Calculated properties

r2SCAN predicts that tetragonal Ru2Al3 (I4/mmm) (Os2Al3 structure, sheared on the (110) plane in the [1-10] direction, all other stresses zero) has a d(Al–Al) (most elongated Al–Al bond, shear strain γ = 0%) of 3.076 Å, a d(Al–Al) (most elongated Al–Al bond, shear strain γ = 1.4%) of 3.098 Å, a d(Al–Al) (most elongated Al–Al bond, shear strain γ = 3.5%) of 3.132 Å, a d(Al–Al) (most elongated Al–Al bond, shear strain γ = 7%) of 3.192 Å, a d(Al–Al) (most elongated Al–Al bond, shear strain γ = 10.5%) of 3.255 Å and a d(Al–Al) (most elongated Al–Al bond, shear strain γ = 14%) of 3.321 Å.